- ordered KSn₀.₅Ge₀.₂₅Si₀.₂₅ (I-4, tetragonal): the study of doping limits (r2SCAN, against HSE06's band edges) p-type doping limit above the valence-band top -0.11 eV, n-type doping limit below the conduction-band bottom -0.20 eV
- cubic MoNa₂O₄: the study of doping limits (r2SCAN, against HSE06's band edges) p-type doping limit above the valence-band top 1.34 eV
- Sr₅Tl₄O₇ (P2₁/m, monoclinic): the study of doping limits (r2SCAN+rVV10, against HSE06's band edges) p-type doping limit above the valence-band top 0.66 eV, n-type doping limit below the conduction-band bottom 0.74 eV, lower doping limit 0.66 eV
- GaSbO₄ (I4₁md, tetragonal): the study of doping limits (r2SCAN+rVV10, against HSE06's band edges) p-type doping limit above the valence-band top 1.61 eV, n-type doping limit below the conduction-band bottom -0.67 eV
- ordered NaIn₀.₅Ga₀.₅Te₂ (I-42m, tetragonal): the study of doping limits (r2SCAN+rVV10, against HSE06's band edges) p-type doping limit above the valence-band top -0.17 eV, n-type doping limit below the conduction-band bottom 0.02 eV
- Ga₅CuS₈ (P-4, tetragonal): the study of doping limits (r2SCAN, against HSE06's band edges) p-type doping limit above the valence-band top 0.51 eV, n-type doping limit below the conduction-band bottom 0.68 eV, lower doping limit 0.51 eV
- LaSrSbSe₄ (Pnma, orthorhombic): the study of doping limits (r2SCAN+rVV10, against HSE06's band edges) p-type doping limit above the valence-band top 0.63 eV, n-type doping limit below the conduction-band bottom 0.80 eV, lower doping limit 0.63 eV
- DyY3S6 (P21/m): the study of doping limits (r2SCAN+rVV10, against HSE06's band edges) p-type doping limit above the valence-band top 0.07 eV, n-type doping limit below the conduction-band bottom -1.57 eV
- OsSbAs (Pmn21): the study of doping limits (r2SCAN+rVV10, against HSE06's band edges) p-type doping limit above the valence-band top -0.37 eV, n-type doping limit below the conduction-band bottom -0.25 eV
- RbPb2Br5 (I4/mcm): the study of doping limits (r2SCAN+rVV10, against HSE06's band edges) p-type doping limit above the valence-band top 0.38 eV, n-type doping limit below the conduction-band bottom 0.88 eV
- IrScLiSb (F-43m, cubic): the study of doping limits (r2SCAN, against HSE06's band edges) p-type doping limit above the valence-band top -0.60 eV, n-type doping limit below the conduction-band bottom 1.70 eV
- CdSb₂O₆ (P321, trigonal): the study of doping limits (r2SCAN, against HSE06's band edges) p-type doping limit above the valence-band top 1.74 eV, n-type doping limit below the conduction-band bottom -1.47 eV
- ZrSn2O6 (Pnnm): the study of doping limits (r2SCAN, against HSE06's band edges) p-type doping limit above the valence-band top 0.87 eV, n-type doping limit below the conduction-band bottom -1.11 eV
- rock-salt MgS (Fm-3m, cubic): the study of doping limits (r2SCAN+rVV10, against HSE06's band edges) p-type doping limit above the valence-band top -0.08 eV, n-type doping limit below the conduction-band bottom 0.07 eV
- Ga₂ZnSe₄ (C2, monoclinic): the study of doping limits (r2SCAN+rVV10, against HSE06's band edges) p-type doping limit above the valence-band top 0.85 eV, n-type doping limit below the conduction-band bottom 0.73 eV, lower doping limit 0.73 eV
- ZnBeRb₂P₂ (Pmma, orthorhombic): the study of doping limits (r2SCAN, against HSE06's band edges) p-type doping limit above the valence-band top -0.55 eV, n-type doping limit below the conduction-band bottom -0.30 eV